DFT results

PBEsol run on Ta3Ru3GeSi2 (P-62m) finished: lowest zone-centre optic mode frequency (negative when imaginary) = -31.59 cm⁻¹
PBEsol run on Cu2AuTe6 (P-31m) finished: lowest zone-centre optic mode frequency (negative when imaginary) = 43.54 cm⁻¹
PET-OMat-S (machine-learned potential) run on V3Cr3Ge2 (R32) finished: lowest zone-centre optic mode frequency (negative when imaginary) = 147.8 cm⁻¹
PET-OMat-S (machine-learned potential) run on RhCoNi2Al4 (Amm2) finished: lowest zone-centre optic mode frequency (negative when imaginary) = 126.1 cm⁻¹
PET-OMat-S (machine-learned potential) run on Ni3Cu7 (Cm) finished: lowest zone-centre optic mode frequency (negative when imaginary) = 104.2 cm⁻¹
MACE-MPA-0 (machine-learned potential) run on CaZrIrAl (F-43m) finished: lowest zone-centre optic mode frequency (negative when imaginary) = 120.2 cm⁻¹
PBEsol run on Li2BrI (P4/mmm) (remark: doubtful) finished: lowest zone-centre optic mode frequency (negative when imaginary) = -37.57 cm⁻¹
PBEsol run on cesium hexafluorostannate (Fm-3m) finished: lowest zone-centre optic mode frequency (negative when imaginary) = 31.44 cm⁻¹, average high-frequency dielectric constant = 2.134, long-wavelength index of refraction (isotropic average) = 1.461, birefringence n∥ − n⊥ relative to the optic axis = 0.000